Relaxed structures from a DFT study of a Si vacancy near the interface of Si3N4 on Si(001)

They can include metastable forms and reference structures, such as a clean host or a free molecule. Learned potentials proposed many of the starting structures, and made any amorphous part.

A periodic cell (H18N72Si162, charge -2), relaxed in r2SCAN:
252
Lattice="11.5491 0 0 0 11.5491 0 0.5542 0.4135 28.1478" pbc="T T T"
N 6.837 3.524 0.019
N 11.385 5.01 0.047
Si 6.55 8.944 0.025
N 6.548 10.634 0.11
H 0.082 5.98 0.205
N 4.018 3.934 0.44
N 4.15 0.235 0.557
Si 9.704 0.457 0.775
Si 9.919 4.545 0.961
Si 9.712 8.465 0.953
Si 2.458 3.461 1.117
Si 5.618 3.804 1.203
Si 2.539 11.53 1.22
Si 2.817 7.735 1.335
Si 5.64 11.42 1.397
Si 5.212 7.84 1.547
Si 9.966 2.368 2.212
Si 2.127 5.673 2.349
Si 9.776 6.384 2.363
Si 5.884 5.813 2.509
Si 9.635 10.205 2.471
Si 5.985 1.928 2.573
Si 2.171 9.655 2.578
Si 2.266 1.821 2.695
Si 5.722 9.691 2.924
Si 8.033 2.18 3.727
Si 0.19 6.072 3.708
Si 0.205 2.167 3.79
Si 7.88 6.062 3.773
Si 0.106 9.899 3.77
Si 3.973 5.788 3.902
Si 7.833 9.865 3.953
Si 4.145 1.955 4.059
Si 3.852 9.754 4.225
Si 0.2 4.129 5.126
Si 7.944 4.098 5.134
Si 0.181 0.245 5.197
Si 7.907 0.288 5.231
Si 0.182 7.944 5.157
Si 7.867 7.904 5.25
Si 4.069 3.952 5.328
Si 3.969 7.724 5.338
Si 4.019 0.145 5.499
Si 9.847 4.087 6.539
Si 9.83 0.21 6.605
Si 2.083 4.06 6.592
Si 6.047 4.064 6.601
Si 2.041 7.871 6.638
Si 5.955 7.866 6.629
Si 9.825 7.888 6.572
Si 2.03 0.228 6.7
Si 6.029 0.213 6.696
Si 9.843 2.175 7.935
Si 2.066 2.176 8.011
Si 6.01 2.165 8.01
Si 2.086 5.963 8.001
Si 6.011 5.972 8.015
Si 9.839 5.982 7.966
Si 2.094 9.8 7.998
Si 6.005 9.794 8.004
Si 9.84 9.809 7.964
Si 4.04 2.178 9.325
Si 7.951 2.172 9.347
Si 4.046 5.991 9.343
Si 4.048 9.817 9.336
Si 11.715 2.178 9.378
Si 0.187 5.972 9.377
Si 7.941 6.001 9.385
Si 0.196 9.791 9.38
Si 7.932 9.803 9.365
Si 4.043 0.219 10.647
Si 7.957 0.225 10.672
Si 11.754 0.213 10.675
Si 4.034 4.083 10.725
Si 4.062 7.904 10.746
Si 7.929 4.078 10.752
Si 11.744 4.092 10.771
Si 0.22 7.871 10.783
Si 7.973 7.919 10.792
Si 2.132 0.256 12.024
Si 5.992 0.268 11.964
Si 9.868 0.188 12.065
Si 2.134 4.087 12.131
Si 5.966 4.083 12.081
Si 9.839 4.078 12.14
Si 6.006 7.913 12.108
Si 2.151 7.891 12.166
Si 9.893 7.917 12.219
Si 6.069 9.935 13.34
Si 2.092 2.141 13.445
Si 5.915 2.132 13.405
Si 9.941 2.101 13.401
Si 2.116 9.908 13.409
Si 5.965 5.976 13.502
Si 2.184 5.963 13.595
Si 9.842 5.965 13.577
Si 9.992 9.898 13.562
Si 7.932 2.003 14.584
Si 4.109 10.101 14.598
Si 4.001 2.236 14.84
Si 7.97 9.824 14.751
Si 11.785 1.849 14.86
Si 7.856 5.882 14.91
Si 11.776 5.885 14.941
Si 4.138 5.992 15.021
Si 0.377 9.974 15.049
Si 4.142 8.238 15.924
Si 7.896 3.768 16.077
Si 11.824 3.808 16.107
Si 7.793 7.903 16.147
Si 8.057 11.759 16.079
Si 3.811 0.314 16.173
Si 11.838 7.882 16.185
Si 4.009 3.999 16.494
Si 1.334 11.379 16.998
H 9.714 9.76 17.184
Si 9.846 3.271 17.279
Si 9.773 8.259 17.308
Si 2.314 8.507 17.309
Si 5.897 8.552 17.445
Si 5.992 11.731 17.37
Si 6.151 3.289 17.612
Si 9.954 0.856 17.657
Si 1.978 3.454 17.691
N 1.866 10.048 18.061
N 11.752 0.654 18.187
N 6.027 10.157 18.17
N 6.242 1.593 18.43
N 2.777 7.366 18.533
N 5.663 7.381 18.716
N 9.757 4.162 18.833
H 6.391 6.673 18.767
H 11.572 7.208 18.932
H 6.763 10.109 18.889
N 6.637 4.366 18.958
N 1.31 4.652 18.979
Si 4.194 6.828 19.382
N 4.016 5.107 19.465
Si 1.36 7.305 19.537
Si 9.737 8.609 19.63
N 10.992 9.809 19.595
Si 9.749 11.06 19.631
Si 8.216 4.094 19.662
Si 11.309 4.254 19.679
Si 1.146 10.104 19.656
Si 11.901 1.104 19.972
N 8.557 9.902 20.122
Si 6.4 1.688 20.176
Si 5.361 4.299 20.191
Si 2.449 4.948 20.267
N 11.809 2.75 20.423
N 1.683 8.762 20.477
N 7.813 2.613 20.586
N 1.548 11.528 20.638
N 5.104 2.702 20.701
N 10.423 0.566 20.767
H 3.979 10.225 20.807
N 1.751 6.38 20.876
H 9.832 1.351 21.03
N 9.238 7.663 21.025
N 8.382 5.016 21.12
N 4.177 7.19 21.169
H 5.987 8.537 21.175
N 10.969 4.992 21.251
N 5.978 0.533 21.47
Si 2.603 7.786 21.492
H 6.51 5.772 21.624
Si 8.247 9.087 21.624
N 5.768 5.086 21.686
Si 9.615 6.076 21.699
N 3.065 4.368 21.797
N 6.522 9.129 21.814
N 3.936 10.389 21.815
Si 11.211 3.373 21.914
Si 8.263 3.552 21.987
Si 4.865 1.764 22.117
Si 2.579 11.468 22.102
Si 4.266 5.71 22.186
N 3.15 1.547 22.307
Si 5.648 10.549 22.264
N 9.745 2.748 22.385
H 11.543 8.738 22.415
Si 2.493 3.077 22.778
H 10.939 11.549 22.765
N 11.288 7.964 23.02
N 0.798 2.964 23.104
N 2.408 8.101 23.085
N 8.907 9.474 23.239
N 9.319 6.354 23.443
N 7.961 3.765 23.715
N 2.049 10.842 23.729
N 8.194 0.911 23.845
N 5.41 2.014 23.786
Si 9.807 8.044 23.818
N 10.846 11.482 23.787
Si 9.08 2.381 23.899
N 4.196 5.941 23.898
Si 1.102 7.433 23.879
N 1.348 5.789 24.043
N 6.004 10.819 23.982
H 4.389 7.923 24.243
Si 9.193 11.037 24.154
N 3.04 3.504 24.337
Si 2.639 9.271 24.276
Si 6.557 0.868 24.418
H 0.56 5.269 24.409
Si 8.384 5.28 24.475
Si 2.801 5.187 24.702
N 4.265 8.827 24.689
Si 0.765 11.525 24.722
Si 11.977 2.728 24.758
N 7.037 6.268 24.872
N 10.274 2.482 25.046
Si 4.434 2.779 25.028
Si 5.478 5.623 24.987
N 1.388 8.43 25.289
Si 5.531 9.765 25.268
N 1.273 1.473 25.487
N 10.09 8.377 25.545
N 5.21 4.12 25.756
N 11.947 4.069 25.832
N 8.792 10.816 25.844
N 9.104 4.837 26.013
N 11.889 10.706 26.117
N 6.562 0.999 26.168
Si 10.318 3.691 26.223
Si 11.654 9.027 26.232
N 3.905 1.716 26.285
N 6.969 8.82 26.272
Si 8.809 9.204 26.339
N 2.797 5.324 26.448
Si 6.759 7.053 26.423
N 5.181 6.501 26.546
N 4.745 10.569 26.524
Si 2.282 1.704 26.898
Si 5.023 0.632 26.981
Si 4.422 5.047 27.037
H 4.017 10.036 26.979
Si 7.99 11.928 27.009
Si 1.399 4.558 27.107
H 10.329 3.249 27.617
Si 8.574 5.061 27.67
N 7.786 6.565 27.667
Si 11.988 11.071 27.794
N 9.022 1.325 27.878
N 2.038 3.172 27.904
N 11.594 9.246 28.005
N 2.027 11.88 27.975
H 7.723 2.968 28.113
H 8.371 7.298 28.059
H 2.987 8.331 28.052
N 8.832 8.989 28.053

A periodic cell (H18N72Si162, charge -1, net moment 1 μB), relaxed in r2SCAN:
252
Lattice="11.5491 0 0 0 11.5491 0 0.5542 0.4135 28.1478" pbc="T T T"
N 6.837 3.523 0.021
N 11.385 5.008 0.05
Si 6.55 8.943 0.032
N 6.548 10.633 0.112
H 0.082 5.979 0.208
N 4.019 3.932 0.444
N 4.15 0.232 0.56
Si 9.705 0.455 0.78
Si 9.921 4.543 0.966
Si 9.712 8.462 0.959
Si 2.459 3.46 1.122
Si 5.62 3.802 1.207
Si 2.54 11.528 1.224
Si 2.815 7.733 1.336
Si 5.64 11.419 1.401
Si 5.21 7.838 1.55
Si 9.966 2.366 2.215
Si 2.126 5.671 2.35
Si 9.775 6.382 2.366
Si 5.883 5.811 2.51
Si 9.634 10.204 2.474
Si 5.986 1.927 2.576
Si 2.17 9.652 2.58
Si 2.266 1.819 2.698
Si 5.722 9.689 2.926
Si 8.034 2.18 3.728
Si 0.189 6.071 3.709
Si 0.205 2.166 3.792
Si 7.879 6.061 3.775
Si 0.105 9.898 3.771
Si 3.972 5.787 3.901
Si 7.831 9.864 3.954
Si 4.145 1.954 4.061
Si 3.851 9.752 4.226
Si 0.198 4.129 5.126
Si 7.943 4.098 5.133
Si 0.179 0.243 5.198
Si 7.906 0.288 5.23
Si 0.18 7.944 5.156
Si 4.067 3.951 5.327
Si 3.967 7.722 5.338
Si 7.865 7.903 5.251
Si 4.017 0.144 5.498
Si 9.845 4.087 6.538
Si 9.827 0.209 6.605
Si 2.082 4.06 6.59
Si 6.045 4.064 6.599
Si 2.039 7.871 6.636
Si 5.952 7.866 6.629
Si 9.823 7.888 6.571
Si 2.029 0.229 6.698
Si 6.027 0.214 6.693
Si 9.84 2.175 7.932
Si 2.063 2.176 8.007
Si 6.006 2.165 8.007
Si 2.085 5.964 7.998
Si 6.008 5.971 8.014
Si 9.837 5.982 7.964
Si 2.091 9.801 7.994
Si 5.999 9.795 8
Si 9.834 9.808 7.964
Si 4.036 2.178 9.321
Si 7.947 2.172 9.342
Si 4.042 5.99 9.341
Si 4.043 9.819 9.332
Si 11.712 2.179 9.373
Si 0.185 5.973 9.371
Si 7.939 6.001 9.381
Si 0.193 9.793 9.375
Si 7.924 9.803 9.362
Si 4.04 0.221 10.643
Si 7.953 0.226 10.666
Si 11.751 0.214 10.669
Si 4.028 4.081 10.723
Si 7.924 4.078 10.746
Si 4.058 7.906 10.74
Si 11.739 4.093 10.763
Si 0.215 7.873 10.775
Si 7.96 7.918 10.79
Si 2.128 0.256 12.019
Si 5.989 0.264 11.956
Si 9.865 0.191 12.057
Si 2.126 4.085 12.126
Si 5.96 4.081 12.076
Si 9.834 4.08 12.13
Si 5.995 7.913 12.114
Si 2.148 7.897 12.155
Si 9.886 7.931 12.204
Si 6.073 9.937 13.339
Si 2.082 2.139 13.443
Si 5.918 2.129 13.393
Si 9.932 2.105 13.392
Si 2.118 9.91 13.403
Si 5.955 5.968 13.505
Si 2.17 5.967 13.578
Si 9.813 5.979 13.55
Si 9.99 9.906 13.556
Si 7.929 1.999 14.58
Si 4.111 10.096 14.592
Si 4.001 2.212 14.823
Si 7.974 9.826 14.75
Si 11.771 1.849 14.865
Si 7.846 5.89 14.91
Si 11.75 5.943 14.898
Si 4.114 6.006 15.014
Si 0.382 9.987 15.04
Si 4.144 8.243 15.933
Si 11.712 3.858 16.025
Si 7.88 3.769 16.065
Si 7.792 7.907 16.148
Si 8.073 11.761 16.077
Si 3.835 0.303 16.174
Si 11.832 7.906 16.188
Si 4.074 3.983 16.462
Si 1.345 11.378 17.012
H 9.699 9.766 17.187
Si 9.813 3.271 17.285
Si 9.768 8.266 17.312
Si 2.314 8.508 17.309
Si 6.014 11.725 17.374
Si 1.926 3.763 17.514
Si 5.902 8.55 17.451
Si 6.174 3.273 17.628
Si 9.979 0.868 17.656
N 1.872 10.048 18.069
N 11.787 0.692 18.2
N 6.038 10.155 18.175
N 6.253 1.59 18.434
N 2.771 7.355 18.526
N 5.658 7.379 18.718
N 9.752 4.157 18.834
H 6.4 6.689 18.799
H 11.581 7.19 18.916
H 6.771 10.104 18.897
N 6.637 4.362 18.96
N 1.32 4.608 18.97
Si 4.191 6.822 19.384
N 4.014 5.095 19.45
Si 1.36 7.319 19.538
Si 9.738 8.612 19.632
N 10.998 9.815 19.587
Si 9.751 11.061 19.632
Si 8.211 4.094 19.675
Si 11.295 4.232 19.685
Si 1.152 10.104 19.666
Si 11.896 1.093 20.002
N 8.561 9.905 20.118
Si 6.402 1.683 20.188
Si 5.359 4.291 20.193
Si 2.461 4.94 20.274
N 11.825 2.746 20.43
N 1.683 8.758 20.482
N 7.811 2.615 20.594
N 1.552 11.525 20.648
N 5.097 2.693 20.696
N 10.416 0.564 20.775
H 3.987 10.236 20.807
N 1.743 6.368 20.858
N 9.242 7.664 21.02
H 9.83 1.347 21.058
N 8.386 5.018 21.125
H 6.003 8.552 21.15
N 10.973 4.985 21.243
N 4.169 7.175 21.166
N 5.979 0.529 21.472
Si 2.599 7.773 21.498
H 6.514 5.765 21.62
Si 8.253 9.09 21.628
N 5.768 5.082 21.679
Si 9.619 6.08 21.704
N 3.068 4.361 21.796
N 6.528 9.128 21.809
N 3.941 10.385 21.817
Si 11.217 3.373 21.926
Si 8.267 3.553 21.997
Si 4.867 1.758 22.125
Si 2.586 11.461 22.119
Si 4.271 5.705 22.195
N 3.152 1.543 22.31
Si 5.652 10.543 22.272
N 9.749 2.746 22.385
H 11.549 8.752 22.449
Si 2.496 3.071 22.788
H 10.947 11.536 22.772
N 11.289 7.954 23.019
N 0.802 2.961 23.109
N 2.406 8.09 23.088
N 8.914 9.473 23.238
N 9.323 6.351 23.444
N 7.966 3.763 23.718
N 2.052 10.834 23.734
N 8.197 0.908 23.843
N 5.414 2.011 23.787
Si 9.81 8.041 23.826
N 10.851 11.477 23.793
Si 9.084 2.376 23.903
N 4.201 5.937 23.901
Si 1.1 7.424 23.888
N 1.35 5.78 24.043
N 6.009 10.814 23.985
H 4.395 7.916 24.245
Si 9.197 11.035 24.16
N 3.047 3.503 24.339
Si 2.641 9.261 24.282
Si 6.561 0.863 24.423
H 0.569 5.263 24.432
Si 8.387 5.278 24.482
Si 2.805 5.184 24.709
N 4.269 8.823 24.686
Si 0.769 11.521 24.731
Si 11.98 2.723 24.766
N 7.041 6.267 24.873
N 10.278 2.48 25.048
Si 4.439 2.775 25.035
Si 5.484 5.62 24.994
N 1.388 8.424 25.292
Si 5.534 9.759 25.274
N 1.279 1.469 25.489
N 10.091 8.376 25.549
N 5.213 4.117 25.76
N 11.95 4.066 25.835
N 8.793 10.814 25.846
N 9.107 4.835 26.015
N 11.893 10.701 26.123
N 6.564 0.996 26.169
Si 10.32 3.688 26.228
Si 11.656 9.023 26.24
N 3.907 1.713 26.287
N 6.97 8.819 26.273
Si 8.81 9.203 26.345
Si 6.762 7.053 26.427
N 2.799 5.322 26.451
N 5.184 6.498 26.547
N 4.744 10.566 26.523
Si 2.286 1.701 26.905
Si 5.025 0.627 26.985
Si 4.424 5.045 27.043
H 4.021 10.031 26.985
Si 7.992 11.926 27.014
Si 1.401 4.556 27.113
H 10.33 3.244 27.621
Si 8.576 5.059 27.675
N 7.79 6.564 27.669
Si 11.99 11.068 27.801
N 9.026 1.323 27.879
N 2.041 3.17 27.907
N 11.595 9.242 28.01
N 2.029 11.877 27.978
H 7.723 2.966 28.114
H 8.373 7.296 28.064
H 2.987 8.33 28.053
N 8.832 8.988 28.057

A periodic cell (H18N72Si162, charge -1, net moment 1 μB), relaxed in r2SCAN:
252
Lattice="11.5491 0 0 0 11.5491 0 0.5542 0.4135 28.1478" pbc="T T T"
N 6.871 3.538 0.028
Si 6.579 8.951 0.028
N 11.408 5.039 0.099
N 6.572 10.638 0.123
H 0.107 6.005 0.28
N 4.043 3.952 0.458
N 4.163 0.218 0.568
Si 9.727 0.462 0.791
Si 9.742 8.477 0.944
Si 9.925 4.564 0.978
Si 2.486 3.471 1.141
Si 5.645 3.803 1.21
Si 2.552 11.521 1.231
Si 2.82 7.719 1.332
Si 5.651 11.408 1.409
Si 5.221 7.831 1.538
Si 9.966 2.367 2.222
Si 2.125 5.661 2.357
Si 9.773 6.392 2.379
Si 5.884 5.805 2.517
Si 9.642 10.196 2.48
Si 5.987 1.914 2.577
Si 2.161 9.633 2.576
Si 2.265 1.808 2.7
Si 5.716 9.669 2.931
Si 8.03 2.149 3.733
Si 0.177 6.039 3.72
Si 0.196 2.134 3.799
Si 7.874 6.038 3.782
Si 0.096 9.859 3.783
Si 3.964 5.759 3.902
Si 7.828 9.827 3.953
Si 4.138 1.918 4.06
Si 3.836 9.716 4.223
Si 0.167 4.088 5.135
Si 7.919 4.062 5.134
Si 0.153 0.202 5.206
Si 7.884 0.247 5.232
Si 0.149 7.9 5.173
Si 4.033 3.91 5.317
Si 3.933 7.684 5.336
Si 7.84 7.867 5.261
Si 3.99 0.104 5.498
Si 9.809 4.031 6.55
Si 9.794 0.149 6.616
Si 2.049 4.005 6.589
Si 6.004 4.006 6.582
Si 2.006 7.816 6.644
Si 5.912 7.812 6.622
Si 9.785 7.823 6.595
Si 1.999 0.173 6.703
Si 5.996 0.158 6.691
Si 9.79 2.112 7.945
Si 2.02 2.118 8.008
Si 5.956 2.112 7.997
Si 2.03 5.899 7.999
Si 5.938 5.902 7.989
Si 9.774 5.907 7.995
Si 2.043 9.74 8.001
Si 5.944 9.733 7.993
Si 9.777 9.741 7.983
Si 3.988 2.11 9.32
Si 7.881 2.1 9.343
Si 3.984 5.915 9.332
Si 3.994 9.743 9.334
Si 11.667 2.104 9.377
Si 7.831 5.896 9.377
Si 11.686 5.885 9.389
Si 7.846 9.71 9.37
Si 11.69 9.71 9.382
Si 3.988 11.695 10.635
Si 3.969 4.012 10.72
Si 3.986 7.816 10.733
Si 7.846 11.694 10.653
Si 11.691 11.682 10.667
Si 7.812 3.983 10.773
Si 11.689 3.997 10.79
Si 7.819 7.797 10.778
Si 11.695 7.785 10.785
Si 9.764 11.642 12.001
Si 2.078 11.704 12.005
Si 5.903 11.719 11.992
Si 5.842 3.936 12.138
Si 2.095 3.997 12.15
Si 9.747 4.022 12.116
Si 9.749 7.772 12.133
Si 2.094 7.793 12.159
Si 5.871 7.788 12.161
Si 9.721 2.019 13.312
Si 2.098 2.021 13.441
Si 9.772 9.745 13.401
Si 2.066 9.813 13.386
Si 5.925 9.835 13.368
Si 5.699 1.972 13.499
Si 5.864 5.821 13.56
Si 2.132 5.872 13.609
Si 9.764 5.892 13.585
Si 7.757 1.961 14.579
Si 11.655 2.034 14.625
Si 7.839 9.72 14.733
Si 3.999 9.936 14.713
Si 11.697 9.808 14.756
Si 7.79 5.794 14.931
Si 11.728 5.928 14.947
Si 3.791 1.837 15.108
Si 4.038 5.735 15.097
Si 4.261 7.999 15.884
Si 7.724 11.688 16.005
Si 11.539 11.767 16.045
Si 7.827 3.701 16.105
Si 11.686 3.845 16.078
Si 7.839 7.813 16.161
Si 0.345 7.964 16.207
Si 3.919 3.689 16.63
Si 3.617 11.288 16.709
H 9.636 9.787 17.059
Si 2.516 8.559 17.231
Si 9.621 0.724 17.311
Si 9.787 3.177 17.287
Si 9.821 8.312 17.284
Si 5.985 8.428 17.475
Si 5.887 11.586 17.522
Si 6.127 3.16 17.665
Si 1.722 3.36 17.75
N 2.514 10.248 17.858
N 6.155 10.007 18.259
N 1.413 1.834 18.396
N 6.254 1.49 18.504
N 2.853 7.366 18.456
H 6.376 6.461 18.681
N 5.736 7.253 18.722
N 9.798 4.028 18.873
N 6.627 4.308 18.946
N 1.289 4.676 18.925
H 11.633 7.33 18.88
H 6.963 9.978 18.891
N 11.346 9.988 19.226
Si 4.228 6.8 19.377
Si 1.444 7.422 19.449
Si 10.097 11.218 19.374
N 4.002 5.088 19.458
Si 1.529 10.303 19.453
Si 10.031 8.763 19.571
Si 8.223 4.086 19.663
Si 11.337 4.296 19.755
Si 0.844 1.474 19.94
N 8.975 10.108 20.112
Si 6.433 1.702 20.242
Si 5.353 4.3 20.203
N 10.783 0.867 20.318
Si 2.421 4.979 20.264
N 1.861 8.89 20.322
H 10.136 1.604 20.581
N 7.836 2.647 20.623
N 1.804 11.635 20.583
N 5.115 2.712 20.726
N 0.535 3 20.672
N 1.76 6.477 20.793
H 4.083 10.244 20.846
N 9.409 7.798 20.939
H 6.238 8.73 20.954
N 8.398 5.088 21.071
N 4.209 7.21 21.147
N 10.969 5.117 21.276
Si 2.654 7.863 21.43
N 6.036 0.594 21.538
Si 8.467 9.254 21.542
H 6.508 5.806 21.592
N 5.775 5.112 21.676
Si 9.622 6.188 21.652
N 6.73 9.287 21.652
N 3.051 4.45 21.815
N 4.05 10.413 21.854
Si 11.271 3.535 22.042
Si 8.316 3.629 21.984
Si 2.695 11.512 22.115
Si 4.905 1.813 22.176
Si 4.279 5.752 22.192
Si 5.766 10.59 22.269
N 3.193 1.609 22.371
N 9.802 2.818 22.375
H 11.6 8.834 22.486
Si 2.513 3.144 22.817
H 11.028 11.649 22.776
N 11.331 8.015 23.018
N 2.424 8.163 23.026
N 0.834 3.077 23.223
N 9.011 9.572 23.209
N 9.302 6.455 23.397
N 8.007 3.841 23.701
N 2.113 10.89 23.725
N 5.461 2.047 23.832
Si 9.845 8.112 23.807
N 10.913 11.573 23.789
N 8.246 0.971 23.858
Si 9.122 2.447 23.892
N 4.224 5.994 23.908
Si 1.148 7.474 23.861
N 6.097 10.828 23.99
N 1.381 5.834 24.073
H 4.435 7.944 24.219
Si 2.691 9.308 24.246
Si 9.258 11.108 24.162
Si 6.612 0.894 24.439
N 3.106 3.561 24.359
H 0.602 5.339 24.496
Si 8.406 5.362 24.46
Si 2.837 5.233 24.732
N 4.315 8.856 24.653
Si 0.833 11.575 24.729
Si 11.998 2.772 24.836
N 7.052 6.326 24.878
Si 5.5 5.67 25.003
N 10.289 2.541 25.069
Si 4.479 2.821 25.064
N 1.443 8.475 25.265
Si 5.574 9.785 25.265
N 1.313 1.515 25.524
N 10.127 8.415 25.534
N 5.25 4.168 25.784
N 8.838 10.852 25.845
N 11.958 4.117 25.896
N 9.124 4.92 26.003
N 11.93 10.737 26.108
N 6.594 1.011 26.188
Si 10.317 3.758 26.237
Si 11.701 9.058 26.215
N 3.943 1.756 26.317
N 7.003 8.854 26.276
Si 8.848 9.238 26.338
Si 6.78 7.092 26.436
N 2.822 5.359 26.48
N 4.762 10.593 26.502
N 5.201 6.546 26.564
Si 2.32 1.737 26.931
H 4.027 10.059 26.946
Si 5.048 0.645 26.991
Si 8.018 11.943 27.027
Si 4.451 5.087 27.062
Si 1.427 4.598 27.155
H 10.26 3.279 27.618
Si 8.589 5.097 27.673
N 7.79 6.594 27.692
Si 12.014 11.091 27.79
N 9.043 1.335 27.904
N 2.063 3.199 27.933
H 2.986 8.305 28.05
N 8.864 9.006 28.048
N 11.622 9.266 27.991
N 2.05 11.899 27.983
H 7.771 2.985 28.124
H 8.397 7.319 28.064
